Simulation summary

compound, symmetry, system, method, result
Bi3SbTe6, -, sheet, DFT-PBEsol, electron affinity 4.4 eV
trigonal ordered Mg0.5Zn0.5O, "P3m1, No. 156", -, DFT-PBE, mean atomic volume 12 Å^3/atom